Computed values

A Ga atom (bonded to 5 O at 1.83 to 2.31 Å) in amorphous phase of InGaZnO4 (3 K/ps quench) (quenched, defect-free, sample ID 1) was studied in r2SCAN meta-GGA (remark: such values missed their lab check; a learned potential made the glass), where its ⁷¹Ga quadrupolar coupling constant C_Q equals 16.2 MHz and its electric-field-gradient (EFG) asymmetry η equals 0.80.